DFT results

the oxidative attack of Br₂ on the Zn–Te bond of the Zn(OH)(H₂O)₂–TeH cluster model of ZnTe in water (3 further explicit waters, etchant at 1 mol/L, multistep oxidation) was studied in ωB97M-V/SMD//B3LYP-D4 (remark: this method missed its lab check; no saddle was found, so a constrained structure stands in for it; includes the metal's uptake of water; the metal may hold too few waters), where its E_el(TS2, Br–Br breaking) − E_el(separated reactants) equals -166.7 kJ mol⁻¹ and its electronic energy of TS3 (Te–Br bond formation) relative to separated reactants equals -206.8 kJ mol⁻¹.